Relaxed structures from a DFT study of Al(dmap)Cl2 adsorbed on Al/Cu-terminated η2-CuAl(001) (axes b < c < a)

They can include metastable forms and reference structures, such as a clean host or a free molecule. Learned potentials proposed many of the starting structures, and made any amorphous part.

A slab (Al73C5Cl2Cu66H12NO), relaxed in rev-vdW-DF2 with the first 96 atoms held:
160
Lattice="12.7364 0 0 -3.9308 11.6078 0 0 0 30" pbc="T T F"
Al 2.988 1.012 6
Al 9.356 1.012 6
Cu 0.957 2.48 6.026
Cu 7.325 2.48 6.026
Al 1.677 4.881 6
Al 8.045 4.881 6
Cu -0.354 6.35 6.026
Cu 6.015 6.35 6.026
Al 0.367 8.75 6
Al 6.735 8.75 6
Cu -1.664 10.219 6.026
Cu 4.704 10.219 6.026
Al 0.236 0.08 6.053
Al 6.604 0.08 6.053
Al -1.074 3.949 6.053
Al 5.294 3.949 6.053
Al -2.385 7.819 6.053
Al 3.984 7.819 6.053
Cu 3.058 3.192 7.314
Cu 9.426 3.192 7.314
Cu 1.748 7.061 7.314
Cu 8.116 7.061 7.314
Cu 0.438 10.931 7.314
Cu 6.806 10.931 7.314
Cu 5.284 1.789 7.399
Cu 11.652 1.789 7.399
Cu 3.973 5.659 7.399
Cu 10.341 5.659 7.399
Cu 2.663 9.528 7.399
Cu 9.031 9.528 7.399
Al 0.909 2.464 8.638
Al 7.277 2.464 8.638
Al -0.401 6.334 8.638
Al 5.967 6.334 8.638
Al -1.711 10.203 8.638
Al 4.657 10.203 8.638
Al 3.487 1.181 8.86
Al 9.855 1.181 8.86
Al 2.177 5.05 8.86
Al 8.545 5.05 8.86
Al 0.866 8.919 8.86
Al 7.235 8.919 8.86
Al 4.754 3.767 9.083
Al 11.123 3.767 9.083
Al 3.444 7.636 9.083
Al 9.812 7.636 9.083
Al 2.134 11.505 9.083
Al 8.502 11.505 9.083
Cu 1.69 0.572 10.321
Cu 8.059 0.572 10.321
Cu 0.38 4.442 10.321
Cu 6.748 4.442 10.321
Cu -0.93 8.311 10.321
Cu 5.438 8.311 10.321
Cu 2.605 3.039 10.406
Cu 8.974 3.039 10.406
Cu 1.295 6.908 10.406
Cu 7.663 6.908 10.406
Cu -0.015 10.777 10.406
Cu 6.353 10.777 10.406
Al 3.986 1.35 11.72
Al 10.354 1.35 11.72
Al 0.37 2.282 11.668
Al 6.738 2.282 11.668
Cu 4.707 3.75 11.694
Cu 11.075 3.75 11.694
Al 2.676 5.219 11.72
Al 9.044 5.219 11.72
Al -0.941 6.151 11.668
Al 5.427 6.151 11.668
Cu 3.397 7.62 11.694
Cu 9.765 7.62 11.694
Al 1.366 9.088 11.72
Al 7.734 9.088 11.72
Al -2.251 10.02 11.668
Al 4.117 10.02 11.668
Cu 2.086 11.489 11.694
Cu 8.455 11.489 11.694
Cu 1.75 0.593 12.982
Cu 8.119 0.593 12.982
Cu 0.44 4.462 12.982
Cu 6.808 4.462 12.982
Cu -0.87 8.331 12.982
Cu 5.498 8.331 12.982
Cu 2.666 3.059 13.067
Cu 9.034 3.059 13.067
Cu 1.355 6.928 13.067
Cu 7.723 6.928 13.067
Cu 0.045 10.798 13.067
Cu 6.413 10.798 13.067
Al 4.659 3.734 14.305
Al 11.028 3.734 14.305
Al 3.349 7.604 14.305
Al 9.717 7.604 14.305
Al 2.039 11.473 14.305
Al 8.407 11.473 14.305
Al 0.856 2.442 14.536
Al 7.22 2.438 14.531
Al -0.459 6.319 14.536
Al 5.903 6.33 14.56
Al -1.773 10.177 14.551
Al 4.606 10.164 14.565
Al 9.811 1.188 14.726
Al 8.51 5.013 14.743
Al 3.42 1.157 14.781
Al 2.127 5.034 14.757
Al 0.816 8.905 14.763
Al 7.155 8.898 14.821
Cu 7.603 0.418 16.129
Cu 5.439 1.835 16.067
Cu 11.823 1.843 16.055
Cu -0.071 4.29 16.141
Cu 6.298 4.271 16.117
Cu 4.12 5.743 16.086
Cu 10.508 5.717 16.06
Cu 2.836 9.553 16.108
Cu 9.167 9.576 16.083
Cu 1.221 0.406 16.18
Cu -1.418 8.15 16.184
Cu 4.956 8.144 16.265
Al 3.99 3.513 17.114
Al 9.008 7.364 17.146
Cu 9.72 1.169 17.211
Al 10.409 3.523 17.154
Cu 8.432 4.967 17.243
Al 1.393 11.244 17.157
Al 7.718 11.242 17.156
Cu 3.337 1.127 17.301
Al 1.334 2.609 17.309
Al 7.72 2.608 17.287
Cu 2.026 4.993 17.262
Al 0.071 6.492 17.275
Cu 0.705 8.871 17.257
Al -1.285 10.346 17.32
Al 6.417 6.359 17.393
Al 2.733 7.395 17.406
Cu 7.031 8.871 17.389
Al 5.048 10.433 17.422
O 5.9 6.443 19.175
Al 5.479 8.274 19.301
H 5.907 3.734 19.61
Cl 3.28 7.624 19.77
Cl 4.646 10.526 19.764
H 7.457 5.552 20.195
C 6.369 5.721 20.323
H 8.227 7.699 20.286
C 5.66 4.385 20.462
H 4.57 4.533 20.493
H 7.945 9.376 20.801
C 7.793 8.325 21.077
N 6.333 8.058 21.195
H 5.981 3.871 21.382
C 6.089 6.622 21.526
H 5.028 6.535 21.803
H 8.289 8.111 22.039
H 5.993 9.953 22.076
H 4.684 8.767 22.321
C 5.772 8.9 22.28
H 6.708 6.33 22.393
H 6.219 8.608 23.245

A slab (Al73C5Cl2Cu66H12NO), relaxed in rev-vdW-DF2 with the first 96 atoms held:
160
Lattice="12.7364 0 0 -3.9308 11.6078 0 0 0 30" pbc="T T F"
Al 2.988 1.012 6
Al 9.356 1.012 6
Cu 0.957 2.48 6.026
Cu 7.325 2.48 6.026
Al 1.677 4.881 6
Al 8.045 4.881 6
Cu -0.354 6.35 6.026
Cu 6.015 6.35 6.026
Al 0.367 8.75 6
Al 6.735 8.75 6
Cu -1.664 10.219 6.026
Cu 4.704 10.219 6.026
Al 0.236 0.08 6.053
Al 6.604 0.08 6.053
Al -1.074 3.949 6.053
Al 5.294 3.949 6.053
Al -2.385 7.819 6.053
Al 3.984 7.819 6.053
Cu 3.058 3.192 7.314
Cu 9.426 3.192 7.314
Cu 1.748 7.061 7.314
Cu 8.116 7.061 7.314
Cu 0.438 10.931 7.314
Cu 6.806 10.931 7.314
Cu 5.284 1.789 7.399
Cu 11.652 1.789 7.399
Cu 3.973 5.659 7.399
Cu 10.341 5.659 7.399
Cu 2.663 9.528 7.399
Cu 9.031 9.528 7.399
Al 0.909 2.464 8.638
Al 7.277 2.464 8.638
Al -0.401 6.334 8.638
Al 5.967 6.334 8.638
Al -1.711 10.203 8.638
Al 4.657 10.203 8.638
Al 3.487 1.181 8.86
Al 9.855 1.181 8.86
Al 2.177 5.05 8.86
Al 8.545 5.05 8.86
Al 0.866 8.919 8.86
Al 7.235 8.919 8.86
Al 4.754 3.767 9.083
Al 11.123 3.767 9.083
Al 3.444 7.636 9.083
Al 9.812 7.636 9.083
Al 2.134 11.505 9.083
Al 8.502 11.505 9.083
Cu 1.69 0.572 10.321
Cu 8.059 0.572 10.321
Cu 0.38 4.442 10.321
Cu 6.748 4.442 10.321
Cu -0.93 8.311 10.321
Cu 5.438 8.311 10.321
Cu 2.605 3.039 10.406
Cu 8.974 3.039 10.406
Cu 1.295 6.908 10.406
Cu 7.663 6.908 10.406
Cu -0.015 10.777 10.406
Cu 6.353 10.777 10.406
Al 3.986 1.35 11.72
Al 10.354 1.35 11.72
Al 0.37 2.282 11.668
Al 6.738 2.282 11.668
Cu 4.707 3.75 11.694
Cu 11.075 3.75 11.694
Al 2.676 5.219 11.72
Al 9.044 5.219 11.72
Al -0.941 6.151 11.668
Al 5.427 6.151 11.668
Cu 3.397 7.62 11.694
Cu 9.765 7.62 11.694
Al 1.366 9.088 11.72
Al 7.734 9.088 11.72
Al -2.251 10.02 11.668
Al 4.117 10.02 11.668
Cu 2.086 11.489 11.694
Cu 8.455 11.489 11.694
Cu 1.75 0.593 12.982
Cu 8.119 0.593 12.982
Cu 0.44 4.462 12.982
Cu 6.808 4.462 12.982
Cu -0.87 8.331 12.982
Cu 5.498 8.331 12.982
Cu 2.666 3.059 13.067
Cu 9.034 3.059 13.067
Cu 1.355 6.928 13.067
Cu 7.723 6.928 13.067
Cu 0.045 10.798 13.067
Cu 6.413 10.798 13.067
Al 4.659 3.734 14.305
Al 11.028 3.734 14.305
Al 3.349 7.604 14.305
Al 9.717 7.604 14.305
Al 2.039 11.473 14.305
Al 8.407 11.473 14.305
Al 0.852 2.441 14.541
Al 7.196 2.454 14.517
Al -0.47 6.308 14.549
Al 5.915 6.325 14.557
Al -1.773 10.184 14.552
Al 4.632 10.166 14.572
Al 9.825 1.192 14.697
Al 7.195 8.883 14.748
Al 3.427 1.159 14.783
Al 2.112 5.032 14.778
Al 8.491 5.025 14.774
Al 0.81 8.898 14.78
Cu 7.6 0.388 16.091
Cu 5.45 1.843 16.093
Cu 11.808 1.863 16.051
Cu 4.13 5.706 16.072
Cu 10.51 5.661 16.112
Cu 2.83 9.583 16.101
Cu 9.18 9.602 16.095
Cu 1.206 0.415 16.184
Cu -0.082 4.277 16.153
Cu 6.286 4.284 16.172
Cu -1.402 8.146 16.16
Cu 4.954 8.167 16.221
Cu 9.702 1.144 17.119
Al 2.654 7.359 17.121
Al 9.054 7.371 17.128
Al 1.362 11.242 17.137
Al 7.788 2.615 17.231
Al 3.985 3.504 17.154
Cu 7.075 8.887 17.234
Cu 3.324 1.126 17.297
Al 1.305 2.599 17.335
Cu 2.015 4.986 17.297
Cu 8.411 4.981 17.284
Al 0 6.46 17.335
Al 6.411 6.487 17.316
Cu 0.695 8.86 17.294
Al -1.302 10.341 17.33
Al 7.77 11.286 17.315
Al 10.496 3.509 17.503
Al 5.037 10.333 17.503
O 4.923 10.765 19.349
Al 9.824 0.784 19.39
Cl 10.999 3.38 19.748
H 3.927 8.305 20.028
H 2.597 9.491 19.96
Cl 7.917 11.565 19.979
H 7.369 2.389 20.29
C 3.481 9.174 20.535
C 4.495 10.295 20.636
H 6.931 0.208 20.754
H 8.72 3.214 21.114
N 8.804 1.094 21.177
C 8.027 2.366 21.171
H 5.392 9.94 21.182
C 3.919 11.544 21.297
H 3.157 8.854 21.537
H 7.417 2.431 22.086
H 10.482 1.908 22.181
C 9.745 1.11 22.33
H 10.273 0.151 22.394
H 3.669 11.385 22.36
H 9.183 1.289 23.261

A slab (Al73C5Cl2Cu66H12NO), relaxed in rev-vdW-DF2 with the first 96 atoms held:
160
Lattice="12.7364 0 0 -3.9308 11.6078 0 0 0 30" pbc="T T F"
Al 2.988 1.012 6
Al 9.356 1.012 6
Cu 0.957 2.48 6.026
Cu 7.325 2.48 6.026
Al 1.677 4.881 6
Al 8.045 4.881 6
Cu -0.354 6.35 6.026
Cu 6.015 6.35 6.026
Al 0.367 8.75 6
Al 6.735 8.75 6
Cu -1.664 10.219 6.026
Cu 4.704 10.219 6.026
Al 0.236 0.08 6.053
Al 6.604 0.08 6.053
Al -1.074 3.949 6.053
Al 5.294 3.949 6.053
Al -2.385 7.819 6.053
Al 3.984 7.819 6.053
Cu 3.058 3.192 7.314
Cu 9.426 3.192 7.314
Cu 1.748 7.061 7.314
Cu 8.116 7.061 7.314
Cu 0.438 10.931 7.314
Cu 6.806 10.931 7.314
Cu 5.284 1.789 7.399
Cu 11.652 1.789 7.399
Cu 3.973 5.659 7.399
Cu 10.341 5.659 7.399
Cu 2.663 9.528 7.399
Cu 9.031 9.528 7.399
Al 0.909 2.464 8.638
Al 7.277 2.464 8.638
Al -0.401 6.334 8.638
Al 5.967 6.334 8.638
Al -1.711 10.203 8.638
Al 4.657 10.203 8.638
Al 3.487 1.181 8.86
Al 9.855 1.181 8.86
Al 2.177 5.05 8.86
Al 8.545 5.05 8.86
Al 0.866 8.919 8.86
Al 7.235 8.919 8.86
Al 4.754 3.767 9.083
Al 11.123 3.767 9.083
Al 3.444 7.636 9.083
Al 9.812 7.636 9.083
Al 2.134 11.505 9.083
Al 8.502 11.505 9.083
Cu 1.69 0.572 10.321
Cu 8.059 0.572 10.321
Cu 0.38 4.442 10.321
Cu 6.748 4.442 10.321
Cu -0.93 8.311 10.321
Cu 5.438 8.311 10.321
Cu 2.605 3.039 10.406
Cu 8.974 3.039 10.406
Cu 1.295 6.908 10.406
Cu 7.663 6.908 10.406
Cu -0.015 10.777 10.406
Cu 6.353 10.777 10.406
Al 3.986 1.35 11.72
Al 10.354 1.35 11.72
Al 0.37 2.282 11.668
Al 6.738 2.282 11.668
Cu 4.707 3.75 11.694
Cu 11.075 3.75 11.694
Al 2.676 5.219 11.72
Al 9.044 5.219 11.72
Al -0.941 6.151 11.668
Al 5.427 6.151 11.668
Cu 3.397 7.62 11.694
Cu 9.765 7.62 11.694
Al 1.366 9.088 11.72
Al 7.734 9.088 11.72
Al -2.251 10.02 11.668
Al 4.117 10.02 11.668
Cu 2.086 11.489 11.694
Cu 8.455 11.489 11.694
Cu 1.75 0.593 12.982
Cu 8.119 0.593 12.982
Cu 0.44 4.462 12.982
Cu 6.808 4.462 12.982
Cu -0.87 8.331 12.982
Cu 5.498 8.331 12.982
Cu 2.666 3.059 13.067
Cu 9.034 3.059 13.067
Cu 1.355 6.928 13.067
Cu 7.723 6.928 13.067
Cu 0.045 10.798 13.067
Cu 6.413 10.798 13.067
Al 4.659 3.734 14.305
Al 11.028 3.734 14.305
Al 3.349 7.604 14.305
Al 9.717 7.604 14.305
Al 2.039 11.473 14.305
Al 8.407 11.473 14.305
Al -0.466 6.306 14.535
Al 5.907 6.306 14.542
Al 4.602 10.187 14.549
Al 7.211 2.442 14.554
Al 0.876 2.452 14.584
Al -1.758 10.192 14.561
Al 2.12 5.061 14.741
Al 0.831 8.879 14.738
Al 3.42 1.157 14.805
Al 9.789 1.166 14.781
Al 8.474 5.026 14.783
Al 7.176 8.896 14.775
Cu 5.415 1.835 16.086
Cu 11.811 1.847 16.089
Cu 4.132 5.7 16.07
Cu 10.488 5.71 16.071
Cu -1.397 8.165 16.148
Cu 2.821 9.588 16.072
Cu 9.197 9.577 16.081
Cu 1.214 0.415 16.169
Cu 7.57 0.413 16.184
Cu -0.093 4.272 16.182
Cu 6.264 4.27 16.187
Cu 4.973 8.148 16.155
Al 10.342 3.506 17.144
Al 2.695 7.379 17.142
Al 7.683 11.221 17.058
Al 3.939 3.476 17.162
Cu 2.019 5.006 17.228
Al 9.049 7.373 17.158
Cu 0.723 8.862 17.224
Al 1.331 11.244 17.165
Cu 9.68 1.126 17.298
Al 7.678 2.601 17.34
Cu 8.377 4.993 17.301
Al 0.03 6.492 17.268
Al 6.379 6.469 17.32
Cu 7.068 8.851 17.292
Al 5.059 10.334 17.333
Cu 3.273 1.099 17.375
Al -1.311 10.311 17.442
Al 1.265 2.627 17.49
O 1.008 2.267 19.303
H 11.814 0.396 19.693
Al 2.167 0.836 19.68
H 0.027 4.843 19.67
Cl -1.693 10.005 19.728
H 11.777 2.58 19.854
C 0.051 2.76 20.272
H 8.456 10.438 20.336
C 0.237 4.237 20.562
C 8.216 11.475 20.599
H 1.269 4.439 20.884
Cl 3.696 1.473 21.086
N 0.608 0.53 21.171
H 7.387 11.487 21.329
H -0.455 4.55 21.36
C 0.276 1.929 21.532
H 1.135 2.334 22.089
H -2.692 10.368 22.143
H -0.616 1.96 22.183
C -2.908 11.412 22.395
H 1.926 0.271 22.805
H -3.72 11.443 23.142

A slab (Al73C5Cl2Cu66H12NO), relaxed in rev-vdW-DF2 with the first 96 atoms held:
160
Lattice="12.7364 0 0 -3.9308 11.6078 0 0 0 30" pbc="T T F"
Al 2.988 1.012 6
Al 9.356 1.012 6
Cu 0.957 2.48 6.026
Cu 7.325 2.48 6.026
Al 1.677 4.881 6
Al 8.045 4.881 6
Cu -0.354 6.35 6.026
Cu 6.015 6.35 6.026
Al 0.367 8.75 6
Al 6.735 8.75 6
Cu -1.664 10.219 6.026
Cu 4.704 10.219 6.026
Al 0.236 0.08 6.053
Al 6.604 0.08 6.053
Al -1.074 3.949 6.053
Al 5.294 3.949 6.053
Al -2.385 7.819 6.053
Al 3.984 7.819 6.053
Cu 3.058 3.192 7.314
Cu 9.426 3.192 7.314
Cu 1.748 7.061 7.314
Cu 8.116 7.061 7.314
Cu 0.438 10.931 7.314
Cu 6.806 10.931 7.314
Cu 5.284 1.789 7.399
Cu 11.652 1.789 7.399
Cu 3.973 5.659 7.399
Cu 10.341 5.659 7.399
Cu 2.663 9.528 7.399
Cu 9.031 9.528 7.399
Al 0.909 2.464 8.638
Al 7.277 2.464 8.638
Al -0.401 6.334 8.638
Al 5.967 6.334 8.638
Al -1.711 10.203 8.638
Al 4.657 10.203 8.638
Al 3.487 1.181 8.86
Al 9.855 1.181 8.86
Al 2.177 5.05 8.86
Al 8.545 5.05 8.86
Al 0.866 8.919 8.86
Al 7.235 8.919 8.86
Al 4.754 3.767 9.083
Al 11.123 3.767 9.083
Al 3.444 7.636 9.083
Al 9.812 7.636 9.083
Al 2.134 11.505 9.083
Al 8.502 11.505 9.083
Cu 1.69 0.572 10.321
Cu 8.059 0.572 10.321
Cu 0.38 4.442 10.321
Cu 6.748 4.442 10.321
Cu -0.93 8.311 10.321
Cu 5.438 8.311 10.321
Cu 2.605 3.039 10.406
Cu 8.974 3.039 10.406
Cu 1.295 6.908 10.406
Cu 7.663 6.908 10.406
Cu -0.015 10.777 10.406
Cu 6.353 10.777 10.406
Al 3.986 1.35 11.72
Al 10.354 1.35 11.72
Al 0.37 2.282 11.668
Al 6.738 2.282 11.668
Cu 4.707 3.75 11.694
Cu 11.075 3.75 11.694
Al 2.676 5.219 11.72
Al 9.044 5.219 11.72
Al -0.941 6.151 11.668
Al 5.427 6.151 11.668
Cu 3.397 7.62 11.694
Cu 9.765 7.62 11.694
Al 1.366 9.088 11.72
Al 7.734 9.088 11.72
Al -2.251 10.02 11.668
Al 4.117 10.02 11.668
Cu 2.086 11.489 11.694
Cu 8.455 11.489 11.694
Cu 1.75 0.593 12.982
Cu 8.119 0.593 12.982
Cu 0.44 4.462 12.982
Cu 6.808 4.462 12.982
Cu -0.87 8.331 12.982
Cu 5.498 8.331 12.982
Cu 2.666 3.059 13.067
Cu 9.034 3.059 13.067
Cu 1.355 6.928 13.067
Cu 7.723 6.928 13.067
Cu 0.045 10.798 13.067
Cu 6.413 10.798 13.067
Al 4.659 3.734 14.305
Al 11.028 3.734 14.305
Al 3.349 7.604 14.305
Al 9.717 7.604 14.305
Al 2.039 11.473 14.305
Al 8.407 11.473 14.305
Al -0.468 6.309 14.519
Al 5.913 6.311 14.533
Al 4.599 10.188 14.536
Al 0.859 2.419 14.562
Al 7.216 2.438 14.552
Al -1.766 10.202 14.576
Al 2.131 5.061 14.726
Al 0.834 8.88 14.734
Al 3.406 1.161 14.821
Al 9.805 1.166 14.762
Al 8.478 5.027 14.782
Al 7.187 8.902 14.759
Cu 5.42 1.836 16.085
Cu 11.827 1.811 16.104
Cu -0.072 4.285 16.113
Cu 4.145 5.712 16.052
Cu 10.497 5.704 16.066
Cu -1.384 8.144 16.129
Cu 4.988 8.159 16.142
Cu 2.829 9.589 16.061
Cu 9.181 9.61 16.093
Cu 7.569 0.411 16.185
Cu 6.28 4.274 16.181
Cu 1.212 0.396 16.279
Al 9.062 7.385 17.139
Al 3.97 3.503 17.152
Al 10.383 3.503 17.153
Cu 2.046 5.039 17.211
Al 2.733 7.393 17.154
Cu 0.753 8.838 17.224
Al 1.325 11.233 17.159
Cu 9.693 1.133 17.254
Al 7.705 2.607 17.321
Cu 8.399 4.996 17.302
Al 0.048 6.471 17.253
Al 6.398 6.479 17.304
Cu 7.087 8.859 17.263
Al 5.13 10.361 17.274
Cu 3.286 1.127 17.39
Al 1.301 2.7 17.408
Al 7.788 11.262 17.404
Al -1.268 10.204 17.459
O -1.812 10.335 19.234
Al 1.713 0.574 19.272
Cl 0.845 2.816 19.75
Cl 8.326 11.507 19.755
H -1.568 7.687 19.933
H 0.057 8.414 19.956
H 4.373 1.499 20.369
C -0.916 8.39 20.471
C -1.545 9.765 20.527
H 0.304 10.83 20.657
H -2.521 9.699 21.044
N 2.652 0.535 21.145
C 3.704 1.584 21.236
H 3.23 2.573 21.219
C -0.645 10.788 21.213
H -0.77 8.008 21.493
H 4.276 1.46 22.171
H 1.184 1.667 22.169
C 1.698 0.705 22.272
H -0.434 10.528 22.265
H -2.98 11.512 22.255
H 2.249 0.677 23.227
